First-principles data

crystal, symmetry, case, method, surface energy [J/m²]
AgZn3, Pm-3m, (110) surface, r²SCAN, 0.82